low-density a-InGaZnO4 (ρ = 5.53 g/cm³), O atom (bonded to 1 Ga and 2 Zn at 1.80 to 1.95 Å), defect-free, melt-quenched sample 5
functional: LAK on r2SCAN geometries
remark: such values missed their lab check; a learned potential made the glass
nuclear quadrupole coupling constant C_Q of ¹⁷O: 4.72 MHz